triclinic C$_{22}$H$_{22}$N$_6$O$_4$ (#2)
functional: r2SCAN+SOC
valence spin splitting: 0.00 meV
valence spin splitting coefficient α: 0.00 eV Å
conduction spin splitting: 0.00 meV
conduction spin splitting coefficient α: 0.00 eV Å

Rh5B2 (C2/c)
functional: DFT-r2SCAN
absorption of a small sphere in water (400 to 700 nm): 14 μm²/μm³
absorption of a small sphere in water (700 to 1350 nm): 3.0 μm²/μm³

tetragonal Ni$_2$Pt$_3$Cu (#123)
functional: DFT-r2SCAN
site moments (Ni): 1.03 μB
site moments (Cu): 0.06 μB

monoclinic C$_5$H$_5$BO$_4$ (#14)
functional: r2SCAN+rVV10
mean Bader basin volume (C): 10.1 Å³
mean Bader basin volume (H): 4.0 Å³
mean Bader basin volume (B): 1.9 Å³
mean Bader basin volume (O): 16.8 Å³

monoclinic Ca$_6$Mg$_3$Ag (#11)
functional: DFT-r2SCAN
states at the Fermi level per eV per atom of its element (Ca 3d): 0.85
states at the Fermi level per eV per atom of its element (Ag 4d): 0.025

tetragonal Cs$_2$CuAuH$_6$ (#139)
functional: DFT-r2SCAN
mean Bader basin volume (Cs): 36.5 Å³
mean Bader basin volume (Cu): 22.0 Å³
mean Bader basin volume (Au): 26.7 Å³
mean Bader basin volume (H): 9.6 Å³

monoclinic Sr$_6$Bi$_3$As (#14)
functional: r2SCAN+rVV10
formation energy: -1.12 eV/atom

cubic YRh$_7$ (#225)
functional: DFT-r2SCAN
volume: 14.8 Å³/atom

monoclinic KLiHfTe$_3$ (#11)
functional: r2SCAN+rVV10
energy above hull: 1 meV/atom
cohesive energy: 3.92 eV/atom
density: 5.43 g/cm³
formation energy with spin-orbit coupling: -1.127 eV/atom

rhombohedral Ca$_4$MgZnIn$_2$ (#166)
functional: DFT-r2SCAN
permittivity at 633 nm (ε1): -0.33
permittivity at 633 nm (ε2): 15

monoclinic C$_4$H$_3$O$_2$N$_2$I (#4)
functional: r2SCAN+rVV10
elastic constant (C11): 31.7 GPa
elastic constant (C12): 21.7 GPa
elastic constant (C13): 6.5 GPa
elastic constant (C22): 26.4 GPa
elastic constant (C23): 10.0 GPa
elastic constant (C33): 19.2 GPa

rhombohedral Ba$_2$CuO$_2$Cl (#166)
functional: DFT-r2SCAN
gap slope with pressure: -6.8 meV/GPa
computed gap slope with log volume: 0.32 eV
computed least direct gap slope with log volume: 0.32 eV
hydrostatic bulk modulus: 46.8 GPa

triclinic HgMoCl$_5$ (#2)
functional: r2SCAN+U+rVV10 shifted to the HSE06 gap
refractive index at long wavelengths: 1.97
electronic permittivity: 3.87
refractive index at 589 nm: 2.04
birefringence at long wavelengths: 0.249
birefringence at 589 nm: 0.289
Abbe number: 17

monoclinic Ba$_6$AsP$_2$Cl$_3$ (#12)
functional: DFT-HSE06
computed least direct gap: 1.80 eV
computed band gap with spin-orbit coupling: 1.75 eV

orthorhombic KTl$_2$SrBr$_5$ (#36)
functional: r2SCAN+rVV10
band centre from the valence band top (filled shells, Br 4p): -1.51 eV

Cs2AgFeCl6 (Fm-3m)
functional: r2SCAN+U+rVV10
electron density of states mass: 2.0 m_e
effective density of conduction states at 300 K: 6.9e+19 per cm³
distance to the next conduction band of its spin: 0.19 eV
hole mass: 0.71 m_e
hole density of states mass: 1.6 m_e
effective density of valence states at 300 K: 4.9e+19 per cm³

NiSn2Te2F2 (P-4m2)
functional: DFT-r2SCAN
interband ε2 (0.5 eV): 19
interband ε2 (0.75 eV): 5.2
interband ε2 (1 eV): 1.9
interband ε2 (1.25 eV): 1.6
interband ε2 (1.5 eV): 4.3
interband ε2 (2 eV): 11

monoclinic Pd$_5$Si$_3$ (#15)
functional: DFT-r2SCAN
mean Bader basin volume (Pd): 16.1 Å³
mean Bader basin volume (Si): 11.7 Å³

NdIr2Ge2 (P4/nmm)
functional: DFT-r2SCAN
volume: 18.3 Å³/atom

Cs2Sc2Bi2S (I4/mmm)
functional: r2SCAN+rVV10
nearest neighbours (Sc–S): 2.49 Å
nearest neighbours (Sc–Bi): 3.17 Å
nearest neighbours (Cs–S): 3.53 Å

triclinic Ti$_6$CCl$_{12}$ (#1)
functional: r2SCAN+U
formation energy: -1.68 eV/atom

orthorhombic Y$_{10}$IrSb$_5$ (#26)
functional: r2SCAN+rVV10
electrons per atom (filled shells, Y 4d): 2.1
band centre from the Fermi level (filled shells, Y 4d): -2.05 eV
electrons per atom (filled shells, Ir 5d): 7.9
band centre from the Fermi level (filled shells, Ir 5d): -2.87 eV
electrons per atom (filled shells, Sb 5s): 1.5
band centre from the Fermi level (filled shells, Sb 5s): -9.89 eV

monoclinic BaAlBrCl$_4$ (#12)
functional: DFT-HSE06
computed least direct gap: 5.37 eV
computed band gap with spin-orbit coupling: 5.29 eV

cubic Mg$_4$B$_6$O$_{13}$ (#217)
functional: DFT-r2SCAN
bulk modulus: 183 GPa